## Pt6GeSi2 (P-62m, no. 189), -2% uniaxial strain along [11-20]
DFT-PBE results
mean density of states in a window of roughly ±0.2 eV centred on E_F: 0.213 states/eV per atom

## Mn6InSnC2 (P4/mmm, no. 123)
DFT (LDA) results
mean density of states in a window of roughly ±0.2 eV centred on E_F: 0.787 states/eV per atom
electron spin polarization in an energy window around E_F: -39.73 %
largest local spin magnetic moment μ_spin: 1.178 μB

## AgSbSe2 (P4/mmm, no. 123), -0.75% uniaxial strain along [110]
DFT (r2SCAN) results
mean density of states in a window of roughly ±0.2 eV centred on E_F: 0.272 states/eV per atom
mean Fermi speed: 3.970 10⁵ m/s
strain energy: 0.488 meV atom⁻¹
σ (uniaxial, tension positive): -0.802 GPa

## KYIn2Sb2 (Pmm2), at 3 GPa
DFT-PBEsol results
remark: doubtful
mean density of states in a window of roughly ±0.2 eV centred on E_F: 0.263 states/eV per atom

## PtSn4 (Ccce, no. 68)
rSCAN results
mean density of states in a window of roughly ±0.2 eV centred on E_F: 0.281 states/eV per atom

## Ta2Nb2MoC5 (R-3m), +1% biaxial strain in the (0001) plane
DFT-PBE results
mean density of states in a window of roughly ±0.2 eV centred on E_F: 0.418 states/eV per atom
strain energy: 3.902 meV atom⁻¹
mean in-plane stress (negative in compression): 5.623 GPa

## Ta2Nb2WC5 (R-3m, no. 166), +2% biaxial strain in the (0001) plane, other dimensions held
DFT-PBE results
remark: doubtful: the k-mesh, or the interpolation on it, may be too coarse
mean density of states in a window of roughly ±0.2 eV centred on E_F: 0.387 states/eV per atom

## LaRu2P2 (I4/mmm, no. 139)
WC results
mean density of states in a window of roughly ±0.2 eV centred on E_F: 0.495 states/eV per atom

## CaCu5-type SrCu5 (P6/mmm), -3% biaxial strain in the (0001) plane, other dimensions held
DFT-PBEsol results
mean density of states in a window of roughly ±0.2 eV centred on E_F: 0.483 states/eV per atom
strain energy: 18.22 meV atom⁻¹
mean in-plane stress (negative in compression): -6.626 GPa

## V2CSi (Pmmn, no. 59), at 3 GPa
r2SCAN+SOC results
mean density of states in a window of roughly ±0.2 eV centred on E_F: 0.642 states/eV per atom

## MgSnGe2Sb4 (Cm, no. 8), +3% uniaxial strain along [010]
DFT-PBE results
mean density of states in a window of roughly ±0.2 eV centred on E_F: 0.396 states/eV per atom
σ (uniaxial, tension positive): 1.601 GPa

## ZnCu2SnO4 (P4mm, no. 99), at 3 GPa
rev-vdW-DF2 results
remark: doubtful
mean density of states in a window of roughly ±0.2 eV centred on E_F: 0.305 states/eV per atom